Calculated properties

Ta3SeS8 [#11] by r²SCAN+D3 -> net magnetization 0.0 μB/atom
MgCuGe [P4/nmm] by r²SCAN+rVV10 -> net magnetization 0.0 μB/atom
Li2CaBi2 [#164] by r2SCAN -> net magnetization 0.0 μB/atom
HgCd2ZnSb4 [#7] by HSE06 -> net magnetization 0.0 μB/atom
CrWMo2S8 [#63] by HSE06+D3 -> net magnetization 0.0 μB/atom
Ti4P3S [#164] by r2SCAN -> net magnetization 0.0 μB/atom
LiTaO2 [#160] by HSE06 -> net magnetization 0.0 μB/atom
V6CoAl [#200] by r2SCAN -> net magnetization 0.0 μB/atom
Lu2GeI2 [#166] by r²SCAN+D4 -> net magnetization 0.0 μB/atom
LiTiAu6 [#225] by r2SCAN -> net magnetization 0.3 μB/atom
Mg2GaAlO5 [#9] by r2SCAN -> net magnetization 0.0 μB/atom
Ge5Te3SeS [R3m] by r²SCAN+rVV10 -> net magnetization 0.0 μB/atom
Sn3TeS6 [#5] by r²SCAN+rVV10 -> net magnetization 0.0 μB/atom
K3Zn7TlSn6Sb10 [#161] by HSE06 -> net magnetization 0.0 μB/atom
Lu3Sc4MgIr8 [#221] by r2SCAN -> net magnetization 0.0 μB/atom
K5La3As2S2 [#164] by r²SCAN+rVV10 -> net magnetization 0.0 μB/atom
Ca2ScNbSi2O10 [#2] by PBE0 -> net magnetization 0.0 μB/atom
ZnGa5Al6Nb3O24 [#8] by r2SCAN -> net magnetization 0.0 μB/atom
SrPt2AuO6 [#65] by r2SCAN -> net magnetization 0.0 μB/atom
CoPtP4 [#14] by r2SCAN -> net magnetization 0.0 μB/atom
TlIn3S3 [#58] by r²SCAN+rVV10 -> net magnetization 0.0 μB/atom
K10Zn4Ge4Se3S14 [#160] by HSE06 -> net magnetization 0.0 μB/atom
Re2B [#194] by optB86b-vdW -> net magnetization 0.0 μB/atom
VBO4 [#152] by r²SCAN+U -> net magnetization 0.0 μB/atom
Hf2SnO6 [#60] by HSE06 -> net magnetization 0.0 μB/atom
GeSb2O5 [#36] by PBE0 -> net magnetization 0.0 μB/atom
MgBe3S4 [#31] by r²SCAN+rVV10 -> net magnetization 0.0 μB/atom
Rb8HfS4 [#216] by r²SCAN+rVV10 -> net magnetization 0.0 μB/atom
Sr2BiCoTi2O9 [P-3m1] by r²SCAN+rVV10 -> net magnetization 0.0 μB/atom
CaGa2N2 [#187] by r2SCAN -> net magnetization 0.0 μB/atom
orthorhombic LaYO3 [#62] by r2SCAN -> net magnetization 0.0 μB/atom
RuN3Cl2 [#2] by r²SCAN+rVV10 -> net magnetization 0.0 μB/atom